r²SCAN+rVV10 gives P2Te2S9 (Cc, No. 9) a shortest P–S bond length of 1.97 Å and a shortest Te–S bond length of 2.42 Å.

r²SCAN predicts that TlCdScF6 (Imma, No. 74) has a zz component of the Tl electric-field-gradient tensor in its principal axis system of -17.0 ×10²¹ V/m², a ηQ(Tl) of 0.08, a zz component of the Cd electric-field-gradient tensor in its principal axis system of 6.31 ×10²¹ V/m², a ηQ(Cd) of 0.81, a zz component of the Sc electric-field-gradient tensor in its principal axis system of 1.65 ×10²¹ V/m² and a ηQ(Sc) of 0.85.

r²SCAN shifted to the HSE06 gap gives Tl2U3O8(IO3)4 (P-1) a direct optical absorption onset E_onset at 1 μm⁻¹ of 3.72 eV, a theoretical onset–gap separation (E_onset − E_gap) of 0.04 eV, a direct optical absorption onset E_onset at 10 μm⁻¹ of 4.47 eV, a direct optical absorption coefficient α at λ = 589 nm of 0.00 per μm and an ideal solar conversion efficiency of a 0.5 micron thick PV cell without phonon-assisted absorption of 0.5 %.

r²SCAN+rVV10 predicts that Ba2AuZrS5 (Cmc21, No. 36) (remark: metallic, and in good metals electrons carry most of the heat) has a Pugh's ratio B/G of 2.20, a longitudinal sound velocity vL of 3.86 km s⁻¹, a shear wave velocity of 2.05 km s⁻¹, a vm of 2.29 km s⁻¹, a Debye temperature of 234 K and a minimum phonon thermal conductivity of 0.52 W/(m K).

HSE predicts that C2H6BaN8O4 (C2/c, No. 15) has a theoretical E_gap of 5.16 eV.

r²SCAN predicts that MnPd4Sb (C2/m, No. 12) has a Mn 3d electron count per atom (filled states) of 5.4, an occupied Mn 3d band center relative to the Fermi level of -3.22 eV, a Pd 4d electron count per atom (filled states) of 9.4, an occupied Pd 4d band center relative to the Fermi level of -2.92 eV, a Sb 5s electron count per atom (filled states) of 1.6 and an occupied Sb 5s band center relative to the Fermi level of -10.19 eV.

r²SCAN gives PbBi6O4(PO4)4 (P-1, No. 2) a stiffness coefficient c24 of -2.9 GPa, a stiffness coefficient c25 of 4.5 GPa, a stiffness coefficient c26 of -4.8 GPa, a stiffness coefficient c34 of -2.0 GPa, a stiffness coefficient c35 of -2.6 GPa and a stiffness coefficient c36 of 7.0 GPa.

HSE predicts that BeCdGe2As4 (I-4, No. 82) has a theoretical E_gap of 1.02 eV.

r²SCAN gives YAu2InGa (P4/nmm, No. 129) a ρλ figure of merit along the worst transport axis of 14.4 ×10⁻¹⁶ Ω m².

r²SCAN predicts that YScPtGa (Amm2, No. 38) has a formation energy from the elements of -0.98 eV atom⁻¹.

r²SCAN+rVV10 predicts that NaNpPo2 (R-3m) has a magnetisation μ0M of 0.33 T.

r²SCAN predicts that Sc3Mg (P4/mmm, No. 123) has a CIELAB lightness L* of 78, a CIE 1976 a* coordinate of 1, a b* of 5 and a C*ab of 5.

r²SCAN+rVV10 shifted to the HSE06 gap predicts that In2SiTe (I-42d) has a RI (long-wavelength limit) of 3.36, an electronic part of the relative permittivity (εel) of 11.3, a n at 589 nm of 4.45, a long-wavelength Δn of 0.010, a birefringence (λ = 589 nm) of 0.098 and a direct optical absorption onset E_onset at 1 μm⁻¹ of 1.19 eV.

r²SCAN gives Sr2ZnAl2 (C2/m, No. 12) a reflectance at 450 nm of 53 %, a reflectance at 550 nm of 50 %, a reflectance at 633 nm of 54 % and a reflectance at 650 nm of 55 %.

r²SCAN gives Hf2CrNi (P4/mmm) a Hf 5d electron count per atom (filled states) of 3.1, an occupied Hf 5d band center relative to the Fermi level of -2.36 eV, a Cr 3d electron count per atom (filled states) of 5.1, an occupied Cr 3d band center relative to the Fermi level of -1.82 eV, a Ni 3d electron count per atom (filled states) of 8.8 and an occupied Ni 3d band center relative to the Fermi level of -2.37 eV.

r²SCAN+rVV10 predicts that LiTlPm2S4 (Cmcm, No. 63) has an E(VB) − E(VB−1) of 0.00 eV.

r²SCAN+rVV10 gives Ba4AuSe3 (Pmmm, No. 47) a shortest Ba–Se bond length of 3.28 Å and a shortest Ba–Au bond length of 3.30 Å.

r²SCAN gives MgTeF6 (R-3, No. 148) a zz component of the Mg electric-field-gradient tensor in its principal axis system of -0.142 ×10²¹ V/m², a ηQ(Mg) of 0.00, an abs(CQ) for Mg of 0.684 MHz, a highest zero-field quadrupole resonance frequency of the Mg nuclei of 0.205 MHz, a zz component of the Te electric-field-gradient tensor in its principal axis system of -1.27 ×10²¹ V/m² and a ηQ(Te) of 0.00.

r²SCAN gives rubidium hexacyanocobaltate(III) (P21/c, No. 14) a N 2p electron count per atom (filled states) of 3.7 and a N 2p-band center vs. VBM (occupied states) of -1.90 eV.

r²SCAN+rVV10 shifted to the HSE06 gap predicts that FrVS2 (C2/c, No. 15) has a theoretical onset–gap separation (E_onset − E_gap) of 0.19 eV, a direct optical absorption onset E_onset at 10 μm⁻¹ of 3.47 eV, a direct optical absorption coefficient α at λ = 589 nm of 0.72 per μm and an ideal solar conversion efficiency of a 0.5 micron thick PV cell without phonon-assisted absorption of 18.2 %.

r²SCAN shifted to the HSE06 gap predicts that chalcopyrite beryllium silicon nitride has a direct optical absorption onset E_onset at 1 μm⁻¹ of 6.12 eV, a theoretical onset–gap separation (E_onset − E_gap) of 1.25 eV, a direct optical absorption onset E_onset at 10 μm⁻¹ of 7.34 eV, a direct optical absorption coefficient α at λ = 589 nm of 0.00 per μm and an ideal solar conversion efficiency of a 0.5 micron thick PV cell without phonon-assisted absorption of 0.0 %.

r²SCAN predicts that Co2Rh (C2/m, No. 12) has a zz component of the Rh electric-field-gradient tensor in its principal axis system of 1.11 ×10²¹ V/m² and a ηQ(Rh) of 0.30.

r²SCAN gives Ta4NbMo (C2/m) a Ta 5d PDOS at EF (states/eV/Ta atom) of 0.90, a Nb 4d PDOS at EF (states/eV/Nb atom) of 1.17 and a Mo 4d PDOS at EF (states/eV/Mo atom) of 0.76.

r²SCAN predicts that Pr2Co7B3 (P6/mmm) (remark: 4f moments left out) has a slope of ln(magnetic moment) vs. ln(volume) of 1.63 and a K of 173 GPa.